Simulation summary

HgLi2Te2 (space group I4/mmm, No. 139)
functional: PBEsol
remark: without LO-TO splitting
highest zone-center phonon: 207 cm-1

NiSiO3 (space group R-3), -1.5% uniaxial strain along [0001]
functional: PBEsol+U
magnetic moment: 0.40 μB/atom

BrClNa2 (space group P4/mmm, No. 123), 3/3 superlattice
functional: LDA
calculated band gap: 4.09 eV

Cu4YZn2 (space group I4/mmm, No. 139), biaxially strained by +2.25% in the (001) plane
functional: SevenNet-0 (machine-learned potential)
remark: without LO-TO splitting
highest zone-center phonon: 252 cm-1

Al2PSb (space group R3m, No. 160), +1.5% axial strain in the [0001] direction
functional: MACE-MPA-0 (machine-learned potential)
energy relative to the unstrained cell: 1.744 meV/atom
uniaxial stress, positive in tension: 1.488 GPa

BeTe2Zn (space group Pmn2_1, No. 31)
functional: r2SCAN
formation energy: -0.50 eV/atom

HgMn3Te4 (space group P1, No. 1), +1.5% axial strain in the [010] direction
functional: HSE12s
magnetic moment: 0.00 μB/atom

STeZn2 (space group P3m1, No. 156)
functional: SG4
calculated smallest direct gap: 0.240 eV

MgO (space group P3m1, No. 156), +1.2% shear, axes [1-100] and [11-20]
functional: PBEsol
static dielectric constant: 6.0
expt.: unstrained MgO (Fm-3m): static permittivity = 9.8 (at 10 GHz)

O8Si2TiZr (space group Immm, No. 71), using the ZrTiGe2O8 cell parameters
functional: G0W0+BSE
binding energy of the lowest direct exciton: 0.438 eV

Pt2IrZn (space group Cmmm)
functional: PBEsol
density of states within about 0.2 eV of the Fermi level: 0.705 states/eV per atom
mean Fermi velocity: 5.360 10⁵ m/s
shear modulus (Hill average): 115.1 GPa
Young's modulus (Hill average): 302.2 GPa
Drude plasma energy (mean over directions): 7.231 eV
resistivity times mean free path, ρλ (mean over directions): 6.397 10⁻¹⁶ Ω m²

Br4K3Rb (space group Cmmm, No. 65)
functional: LDA
hole mass (harmonic mean over directions): 1.269 m_e

Ga3AlPAs3 (space group P3m1), -2% biaxial strain in the (0001) plane
functional: PET-OMat-S+D3(BJ) (machine-learned potential)
energy relative to the unstrained cell: 9.622 meV/atom
mean in-plane stress, positive in tension: -3.587 GPa

Li3O4Sb (space group P-43n, No. 218)
functional: MACE-MPA-0 (machine-learned potential)
Poisson's ratio (Hill average): 0.362
longitudinal speed of sound in a polycrystal: 4.375 km/s
transverse speed of sound in a polycrystal: 2.032 km/s
elastic Debye temperature: 300.6 K

C3Nb2V (space group P-3m1, No. 164)
functional: PBEsol
formation energy: -0.56 eV/atom

Ta3AsP2 (space group Fdd2)
functional: r2SCAN+SOC
volume: 16.3 Å³/atom